According to DFT (PBEsol), NbTaTi2Si4 (Pmm2) has a DOS within ~0.2 eV of EF of 0.536 states/eV per atom.